DFT results

* AlB4N5 [Cm]: mBJ (remark: doubtful) hole mass (harmonic mean over directions) 1.155 m_e
* In3GaTeSe3 [Pm], -0.75% biaxial strain in the (001) plane: PBEsol+D3 hole mass (harmonic mean over directions) 0.154 m_e
* SiO2 [P6_222], (0001)-plane biaxial strain: +1%: PBE (remark: doubtful) hole mass (harmonic mean over directions) 2.485 m_e
* Mg2Cd2HgSe5 [P3m1]: PBE (remark: doubtful: the gap is so narrow that the bands may be inverted) hole mass (harmonic mean over directions) 0.173 m_e
* Mo2S3Se [P3m1]: vdW-DF-cx hole mass (harmonic mean over directions) 0.828 m_e
* Zn2SeTe [P3m1]: revPBE hole mass (harmonic mean over directions) 0.220 m_e
* perovskite BaZrS3 [Pnma], -3% biaxial strain in the (010) plane: PBEsol hole mass (harmonic mean over directions) 0.431 m_e, energy relative to the unstrained cell 18.11 meV/atom, mean in-plane stress, positive in tension -3.626 GPa
* WMoSSe3 [Cm]: PBE hole mass (harmonic mean over directions) 0.840 m_e
* BiScAl2O6 [I-42m]: BLYP hole mass (harmonic mean over directions) 1.128 m_e
* orthorhombic BaTiO3, +4.5% strain along [100], no Poisson relaxation: PBE (remark: doubtful) hole mass (harmonic mean over directions) 1.449 m_e
* LuBiAl2O6 [R3]: SCAN hole mass (harmonic mean over directions) 1.630 m_e
* BaSrZrPbO6 [Pmmm], in the unit cell of BaSrZrTiO6: PBE hole mass (harmonic mean over directions) 1.093 m_e
* W3MoS5Se3 [Pm], under an applied pressure of 2 GPa: LDA hole mass (harmonic mean over directions) 0.730 m_e
* Ca2AsH [P-6m2], under an applied pressure of 6 GPa: r2SCAN hole mass (harmonic mean over directions) 1.076 m_e
* Sc3BN4 [Pm], under an applied pressure of 9 GPa: PBEsol hole mass (harmonic mean over directions) 1.074 m_e
* Ge5Si9 [C2], (001)-plane biaxial strain: +1.6%: PBE hole mass (harmonic mean over directions) 0.157 m_e, energy relative to the unstrained cell 5.625 meV/atom, mean in-plane stress, positive in tension 2.565 GPa
* TeSnO4 [Cmmm]: PBE hole mass (harmonic mean over directions) 0.614 m_e
* SnO2 [Fd-3m]: PBE (remark: doubtful) hole mass (harmonic mean over directions) 2.673 m_e
* Ge3TiO8 [Cmmm]: AM05+U (remark: doubtful: it relaxed to a cell whose proportions differ from the given one's by over 8%) hole mass (harmonic mean over directions) 1.064 m_e
* PbCaTi2O6 [Cmcm]: PBEsol hole mass (harmonic mean over directions) 0.502 m_e
* Sr2SnTiO6 [Fm-3m], under an applied pressure of 10 GPa: PBEsol hole mass (harmonic mean over directions) 1.032 m_e
* InAl2GaPAs3 [Pm], +1.5% biaxial strain parallel to (001), zero out-of-plane strain: PBE (remark: doubtful) hole mass (harmonic mean over directions) 0.127 m_e
* ScGe2NbO8 [I-4]: PBE (remark: doubtful) hole mass (harmonic mean over directions) 2.489 m_e
* AgHgAsS3 [Cc], (001)-plane biaxial strain: -0.5%: PBE+D3(BJ) (remark: doubtful) hole mass (harmonic mean over directions) 1.117 m_e